DFT results

monoclinic Be2ZnSi3N6 (C2, monoclinic) was studied in r²SCAN, where its G-modulus equals 161 GPa and its Young's modulus E equals 392 GPa. Within r²SCAN, hexagonal BeCo2B (P-6m2, hexagonal) is found to have a G-modulus of 108 GPa and a Young's modulus E of 274 GPa. monoclinic WBiO4 (P21/c, monoclinic) was studied in r²SCAN+U, where its G-modulus equals 53 GPa and its Young's modulus E equals 134 GPa. monoclinic Fe3NS2 (C2, monoclinic) was studied in r²SCAN, where its G-modulus equals 30 GPa and its Young's modulus E equals 80 GPa.